formula  system  method  bond length r(F–C) in the defect centre [Å]  bond length r(Mg–F) in the defect centre [Å]
4H-SiC  pair made of a Mg substitutional on Si and a F interstitial defect, 4H structure, net charge 0, Cs-symmetric geometry  PBEsol at r²SCAN's lattice  1.443  1.788